Calculated properties

Task: estimate the HSE06 on r2SCAN+rVV10 geometries result for a free-standing Hf0.5Zr0.5O2 slab (parent phase: monoclinic P21/c, orientation: (111), cation layers: 3) (bare, with alternating planes of hafnium and zirconium) (remark: this method missed its lab check; the k-mesh can miss a band edge).
Answer: ionization energy (IE) from the bulk VBM to the mean vacuum level of the two faces 7.98 eV

Q: What does one-shot HSE06 on r2SCAN+rVV10 orbitals and geometries give for a free-standing Hf0.5Zr0.5O2 slab (parent phase: monoclinic P21/c, orientation: (-111), cation layers: 6) (Hf and Zr in alternate planes, bare, doped with 1 Sr for Hf and 1 O vacancy per 44 Å² cell, dopants in the middle layers) (remark: not checked against measurements; the k-mesh can miss a band edge)?
A: The ionisation energy I measured to the upper of the slab's two vacuum levels is 7.60 eV, the lower of the two faces' vacuum levels minus the valence band edge energy is 7.48 eV, the electron affinity (EA) at the higher-vacuum-level face is 2.85 eV, the χ (surface with lower E_vac) is 2.74 eV and the calculated bandgap energy (counting any surface states) is 4.74 eV.

Task: estimate the r2SCAN+rVV10 result for a free-standing (111) film of 5 cation layers cut from polar orthorhombic (Pca21) HfO2 (polar axis c, with 1 × (OH⁻ added on the positive face and H⁺ added on the negative face) per 45 Å² cell) (remark: the same calculation in HSE06 missed its lab check; sensitive to the arrangement of H; the k-mesh can miss a band edge).
Answer: ionization energy (IE) from the bulk VBM at the face with positive polarization charge 7.01 eV and bulk-referenced ionization potential of the negatively polarized surface 6.52 eV

Q: What does HSE06 on r2SCAN+rVV10 geometries give for a freestanding ZrO2 membrane with (100) faces and 6 cation layers, derived from the polar oIII polymorph (Pca2_1) (biaxially strained by -1.5%, bare surfaces, polar axis [001]) (remark: this method missed its lab check; the k-mesh can miss a band edge)?
A: The ionization energy (IE) from the bulk VBM to the mean vacuum level of the two faces is 8.65 eV.

Q: What does r2SCAN+rVV10 give for a free-standing (-111) film of 6 cation layers cut from monoclinic (P21/c) HfO2 (bare, doped with 2 Gd for Hf and 1 O vacancy per 44 Å² cell, dopants in the outermost cation layer) (remark: not checked against measurements; the k-mesh can miss a band edge; 4f levels left out)?
A: The ionization potential (IP) at the face nearest the dopants is 5.66 eV, the energy from the valence band maximum to the vacuum level at the far face is 6.84 eV, the EA (surface nearest the dopants) is 1.70 eV, the electron affinity (EA) at the face farther from the dopants is 2.88 eV and the calculated bandgap energy (counting any surface states) is 3.96 eV.

Task: estimate the one-shot HSE06 on r2SCAN+rVV10 orbitals and geometries result for a free-standing (0001) film of 8 cation layers cut from layered hexagonal (P63/mmc) AlN (indexed with a = 3.3 Å, b = 3.3 Å, c = 4.1 Å, no adsorbates) (remark: this method missed its lab check; the k-mesh can miss a band edge).
Answer: ionization energy (IE) from the bulk VBM to the mean vacuum level of the two faces 5.58 eV

Q: What does one-shot HSE06 on r2SCAN+rVV10 orbitals and geometries give for a substrate-free film of 10 cation layers cut parallel to (11-20) from a wurtzite-type ZnO crystal (P63mc) (1 O replaced by 2 F apiece on each surface per 29 Å² cell) (remark: not checked against measurements; the k-mesh can miss a band edge)?
A: The VBM depth below the mean vacuum level of the two faces is 7.68 eV, the mean electron affinity of the two faces is 4.80 eV and the calculated bandgap energy (counting any surface states) is 2.88 eV.

Q: What does one-shot HSE06 on r2SCAN+rVV10 orbitals and geometries give for a free-standing SnO2(100) thin film (rutile, P42/mnm, 6 cation layers) (2×1 slab model with a 30 Å² cross section, 2 HF added to each of its two faces) (remark: this method missed its lab check; sensitive to the arrangement of H; the k-mesh can miss a band edge)?
A: The ionization energy (IE) from the bulk VBM to the mean vacuum level of the two faces is 9.31 eV.

Task: estimate the r2SCAN+rVV10 result for a (100)-cut slab of B1-MgO (Fm-3m) with 8 cationic layers and vacuum on both sides (2×2 slab model with a 35 Å² cross section, 1 NH3 added to each of its two faces) (remark: the same calculation in HSE06 missed its lab check; sensitive to the arrangement of H; the k-mesh can miss a band edge).
Answer: ionization energy (IE) from the bulk VBM to the mean vacuum level of the two faces 3.96 eV

Task: estimate the r2SCAN+rVV10 result for free-standing α-Ga2O3 in the corundum structure (R-3c, (11-20) slab, thickness = 5 cation layers) (indexed with a = 5.0 Å, b = 5.0 Å, c = 13.4 Å, no adsorbates) (remark: not checked against measurements; the k-mesh can miss a band edge).
Answer: VBM depth below the mean vacuum level of the two faces 7.44 eV, mean electron affinity of the two faces 5.00 eV and calculated bandgap energy (counting any surface states) 2.44 eV

Q: What does r2SCAN+rVV10 give for a free-standing (10-10) film of 7 cation layers cut from wurtzite (P63mc) GaN (bare) (remark: not checked against measurements; the k-mesh can miss a band edge)?
A: The VBM depth below the mean vacuum level of the two faces is 5.92 eV, the mean electron affinity of the two faces is 3.93 eV and the calculated bandgap energy (counting any surface states) is 2.00 eV.

Task: estimate the one-shot HSE06 on r2SCAN+rVV10 orbitals and geometries result for a freestanding anatase (I41/amd) TiO2 (001) slab with 6 cation layers (2×2 slab model with a 57 Å² cross section, 3 HF added to each of its two faces) (remark: this method missed its lab check; sensitive to the arrangement of H; the k-mesh can miss a band edge).
Answer: ionization energy (IE) from the bulk VBM to the mean vacuum level of the two faces 8.50 eV